Q: What does ωB97M-V//ωB97X-D3(BJ) give for the gas-phase proton-transfer reaction Ti(CH3O)Cl3 + CH3OH → Ti(CH3O)2Cl2 + HCl?
A: The κ_Eckart (highest TS, 100 °C) is 1.4, the κ_Eckart (highest TS, 200 °C) is 1.2, the κ_Eckart (highest TS, 300 °C) is 1.2 and the κ_Eckart (highest TS, 400 °C) is 1.1.

Task: estimate the r²SCAN molecular dynamics result for a lattice Si atom given an initial recoil energy in Si2N2O (sinoite structure, axes c < b < a, bonded to 3 N and 1 O, 200-atom cell at 0 K, kicked along [-0.32 1 -0.84], 36° from pointing at a bonded neighbour, on a line that passes 1.0 Å from the O atom 3.6 Å ahead) (remark: this method missed its lab check in oxides; the damage lies in a narrow window, as a stronger kick left none; from the kinematics of one head-on collision with a free atom).
Answer: minimum incident H ion energy to transfer the threshold displacement energy (any surviving defect) 441 eV, minimum incident He ion energy to transfer the threshold displacement energy (any surviving defect) 135 eV, minimum incident B ion energy to transfer the threshold displacement energy (any surviving defect) 73.5 eV, minimum incident F ion energy to transfer the threshold displacement energy (any surviving defect) 61.3 eV, minimum incident Ar ion energy to transfer the threshold displacement energy (any surviving defect) 60.9 eV and minimum incident As ion energy to transfer the threshold displacement energy (any surviving defect) 74.4 eV

Task: estimate the RPBE on r²SCAN geometries result for Bi_Ti in a-TiN (mean over sites) (remark: not checked against measurements; a learned potential made the glass; only 2 sites gave a value; sites were chosen for an easy hop of the host's atom).
Answer: hopping barrier to a neighbouring vacant Ti site 0.31 eV

Q: What does ωB97M-V//r²SCAN+rVV10 with a CCSD(T) cluster correction give for the reaction SnH4(g) + H* → SnH3* + H2(g) (exchange with a surface group; the molecule's Sn atom gives one of its own H atoms to the leaving group, and takes the surface's) at a surface Si atom at a step's edge on H-covered Si(001)-2×1 with unrebonded SB steps (4.73 nm² cell) (remark: not checked against measurements)?
A: The activation energy from the adsorbed state is 2.12 eV, the relative energy of the transition state (zero = separated reactants) is 1.82 eV, the backward barrier from the adsorbed products is 2.27 eV and the ΔE‡_overall, largest rise from any state to a subsequent one, desorption step included is 2.12 eV.

Q: What does r²SCAN+rVV10 give for B1-phase GaN with Be occupying 16.7% and Ti occupying 16.7% of cation sites (stress-free, one quasi-random Ga32Be8Ti8N48 cell)?
A: The CN_eff(Ga) is 5.8, the mean Ga bond length is 2.091 angstrom, the CN_eff(Ti) is 5.5, the mean Ti bond length is 2.055 angstrom, the CN_eff(Be) is 3.0 and the mean Be bond length is 1.707 angstrom.

Q: What does LC-ωPBE-D3(BJ)/SMD//B3LYP-D4 give for the aqueous cleavage of the Si-O bond of Si(OSiH3)3-OH (a cluster model of SiO2) by NH3 (3 further explicit waters, etchant at 1 mol/L, associative path) (remark: this method missed its lab check; the change with temperature is unreliable)?
A: The log10 of the per-bond transition state theory rate in s⁻¹ at 80 °C in 1 M etchant is -8.8.

Task: estimate the r²SCAN+rVV10 result for an isolated Ru adatom on Cu(111) with 25% Cr in the top layer (remark: not checked against measurements; the search for paths was incomplete; the program warned about an electronic state; functionals disagree on its spin; the added element's arrangement is assumed).
Answer: surface migration energy by the hopping mechanism, easiest direction 0.057 eV and barrier for replacement of a surface-layer atom by the adatom (exchange process) 0.752 eV

Q: What does r²SCAN+rVV10 give for one Kr atom in vitreous ZrSiO4 (at one cell's bottleneck, in a ring of 2 Zr, 4 Si and 6 O atoms, centred 1.66 Å from the nearest atom of the undisturbed glass, closest contact Kr to O 2.57 Å) (remark: a learned potential made the glass; bonds of the glass change)?
A: The hop length is 6.1 angstrom, the max net atomic shift over the hop (glass atoms only) is 0.7 angstrom, the migration energy E_m for that individual jump from its shallower side, computed with coarser settings is 2.75 eV and the hopping barrier for that one jump from its deeper minimum, using coarser settings is 3.03 eV.

Q: What does RPBE on r²SCAN geometries give for the recoil ejection of W from the surface of Cl-modified W(110) (7.1 Cl nm⁻² added to the bare surface) (kick along the outward normal to the W atom, which has 10 W-W and 2 W-Cl bonds to the surface and lies 1.93 Å below the highest atom, 0.85 nm² cell at 0 K) (remark: the same calculation in r2SCAN missed its lab check on differences between elements' cohesive energies; the free atom's calculated spin isn't the real one's)?
A: The energy to remove a neutral W atom to infinity without relaxation is 8.55 eV.

Q: What does transition-state theory on PBEsol give for a single adatom of Hf at a step of type A (square microfacet) on Pt(111) (remark: the same calculation in r2SCAN+rVV10 missed its lab check on barriers; the adatom is metastable, as it's lower once it enters or rearranges the surface; the prefactor is assumed, and may be tenfold off; only a scale, as the barrier is under 3 kT)?
A: The per-path rate constant for interlayer exchange down the step at 250 °C is 1.4e+11 s⁻¹ and the per-path rate constant for interlayer exchange down the step at 400 °C is 2.6e+11 s⁻¹.

Q: What does DFT-PBEsol give for the band of the antisymmetric Si-C stretch of CH3 bonded to Si (mixed with the rock of CH3 bonded to Si; skeletal bend at Si bonded to two C, N and O; one mode per cell) at the reacting site after the step O-H* + SiMe3(NEt2) → O-SiMe2(NEt2)* + CH4 on amorphous SiO2 surface carrying 4.1 × 10¹⁴ OH/cm² (1.5 nm² cell) (remark: such values missed their lab check in r2SCAN+rVV10; one small patch, and a learned potential made the glass; the product may have lower forms)?
A: The harmonic vibrational frequency is 785 cm^-1.

Task: estimate the harmonic transition-state theory on r²SCAN+rVV10//rev-vdW-DF2 result for Ni(CH2CHCH2)2* dissociation to Ni(CH2CHCH2)(CH2CCH2)* + H* on the (100) face of Ni-terminated δ-Ni2Si, axes chosen so that b < a < c, carrying 5.7 Cl per nm² (1.05 nm² cell) (remark: the same calculation in rev-vdW-DF2 missed its lab check on clean surfaces' barriers; the layer rearranges into a higher form than its reference, and a lower one may exist; DFT didn't follow the whole path; may be too fast, as any rise to the separated fragments isn't counted).
Answer: log₁₀ of the forward rate constant k_f (s⁻¹) at 200 °C 2.3, log₁₀ of the forward rate constant k_f (s⁻¹) at 300 °C 4.2, log₁₀ of the forward rate constant k_f (s⁻¹) at 400 °C 5.6 and decadic logarithm of the reactive sticking coefficient at 300 °C in the absence of blocking by the layer 0.0

Task: estimate the HSE06 ΔSCF on r²SCAN geometries result for a vacancy of As next to interstitial H in zinc-blende AlAs (F-43m) (charge 0, atom: Al with 3 As at 2.47 to 2.65 Å and 1 Al at 2.95 Å, 2.1 Å from the defect) (remark: such values missed their lab check, which had only other elements; one k-point can split like atoms by about 0.3 eV).
Answer: Al 2p XPS chemical shift relative to the defect-free host -0.13 eV

Task: estimate the LDA on r²SCAN+rVV10 geometries result for Zr on the Hf sublattice at the 180° domain boundary on (010) in polar orthorhombic HfO2 (Pca2_1, No. 29) (with the tetragonal pattern kept and the polar layers in register, at -2% biaxial strain across the polar axis, charge 0, defect at (0, 0, 0) of the non-polar parent's cell, one defect per 52 Å² of wall) (remark: not checked against measurements).
Answer: E_bind (defect–wall, positive when attractive) 0.041 eV and absolute difference in defect energy between the two domains 0.000 eV

Task: estimate the PBEsol on HSE06 geometries result for the complex formed by a zinc-for-aluminum substitution and a zirconium-for-aluminum substitution in AlN (charge +1, spin 1/2, about Cs symmetry, nucleus: Zr with 5 N at 2.03 to 2.93 Å, part of the defect, 4.98 Å from the atom with the most spin) (remark: the isotropic part is numerically unsure by about 3 MHz; the isotropic part lacks core polarization).
Answer: a_iso(⁹¹Zr) -12.5 MHz

Q: What does DLPNO-CCSD(T)/CBS//B3LYP-D4 plus ωB97M-V/SMD solvation give for Si-Si scission by OH⁻(aq) (Si model cluster: SiF3-SiH2SiH3) (3 further explicit waters, etchant at 1 mol/L, associative path) (remark: this method missed its lab check; in ωB97M-V/SMD it lies below a neighboring minimum, so is no barrier from that side)?
A: The G(TS2, 2 H transfers) − G(separated reactants) at 25 °C is 26.2 kJ/mol.

Task: estimate the HSE06 ΔSCF result for a Zr atom (bonded to 6 O at 2.10 to 2.30 Å and 1 Cl at 2.42 Å; bonded to the added Cl; 1.7 Å into the orthorhombic Hf0.5Zr0.5O2 from the interface) at an O vacancy with added Cl (charge 0; spin moment 1 μB; 0.6 Å into the orthorhombic Hf0.5Zr0.5O2 from the interface) in a stack of o-phase Hf0.5Zr0.5O2(100) on an amorphous SiO2 layer (remark: atoms' shifts narrowly missed their lab check; one small model of the interface; the alloy is an ordered stand-in; the mean of any spin-split line).
Answer: ΔE_B(Zr 3d) relative to the same atom in the defect-free system -1.71 eV

Task: estimate the r²SCAN+rVV10 result for the etch step (*C)CH3 + H(g) → *C• + CH4(g) (H• breaking the last C-C back bond; once the site has reacted with 2 H2) on diamond(100)-(2×1), with one H on each dimer atom (1.01 nm² cell).
Answer: Bader charge of the reacting H atom at the transition state -0.08 e

Q: What does DFT-PBEsol give for Mn at the Σ5 (001) twist grain boundary in bcc Mo (one solute atom per 0.99 nm²) (remark: only its sign in r2SCAN was checked against measurements)?
A: The free-surface minus interface segregation energy per solute atom (Rice-Wang, negative = embrittling), with the most stable site on either fracture surface is -0.01 eV.

Q: What does DFT-r2SCAN give for near-interfacial oxygen vacancy in the HfO2/GaN(0001) system (3.9 Å into the amorphous HfO2 from interface 2, the N face, (000-1), of GaN against HfO2, at a site bonded to 4 Hf) (remark: one site in one model; one charge is only metastable; the defect moves or rebonds away from this site; a lower structure may be missing; the same calculation in HSE06 missed its lab check)?
A: The thermodynamic charge transition level ε(+2/+1) referenced to the GaN valence band maximum is 3.74 eV.

Task: estimate the harmonic transition-state theory on rev-vdW-DF2 result for the reaction Ru(Cp)* + O* → Ru(cyclo[CCHCHCHCH])* + OH* on Ru(10-11) (remark: this method missed its lab check on barriers; an adsorbate's ring lies on the surface, and has nearly left its metal).
Answer: log10 k_b (s⁻¹ per site, unit coverages) at 300 °C 3.5

Task: estimate the r²SCAN+rVV10 result for the reaction P-O + HCl → P-Cl + H-O of one molecule with one P-O bond in borophosphosilicate glass (Si28B6P4O75, B:P:Si = 3:2:14) (at one 1.56 Å bond picked for a low transition state, with the attacked P bonded to 4 O, and the leaving O to 1 P and 1 Si at an angle of 134° to the bond) (remark: this method missed its lab check on reaction energies; the glass is a bond-switching model).
Answer: ΔG_r (T = 25 °C, p_i = 1 bar for every gas) 1.21 eV, ΔG_r (T = 400 °C, p_i = 1 bar for every gas) 1.79 eV and ΔG_r (T = 900 °C, p_i = 1 bar for every gas) 2.52 eV

Task: estimate the r²SCAN ΔSCF on r²SCAN+rVV10 geometries result for a surface Hf atom (bonded to 6 O, and to Cl of the adsorbate; 1.2 Å below the adsorbate-free surface's top heavy atom) beside reacted SiCl4 (split into Cl3Si (on Hf and O) and Cl (on Hf)) on bare monoclinic HfO2(001) (coverage 0.95 per nm²) (remark: its lab check passed, but had no case like this; the surface is metastable, as it has a lower form; includes a rearrangement of the slab; other products may be lower; less sure for a transition metal in a compound).
Answer: XPS chemical shift of Hf 4f7/2 from the substrate component 0.41 eV, initial-state term of ΔE_B(Hf 4f7/2) relative to the substrate line 0.34 eV and Hf 4f7/2 core-level shift from the substrate line (final-state part only) 0.07 eV

Task: estimate the PBEsol ΔSCF on r²SCAN+rVV10 geometries result for a surface Rh atom (bonded to 9 Rh, and to Si of the adsorbate; level with the adsorbate-free surface's top heavy atom; one of 2 alike) beside the adsorbed product of the step SiH2Cl* → SiH2* + Cl* (earlier: SiH2Cl2 dissociates at its bond to Cl) on uncovered (111) face of rhodium (coverage 1.01 per nm²) (remark: its lab check passed, but had no case like this; the product may have lower forms).
Answer: Rh 3d5/2 binding energy (referenced to the Fermi level, calibrated to one measured line) 306.86 eV and XPS chemical shift of Rh 3d5/2 from the substrate component -0.35 eV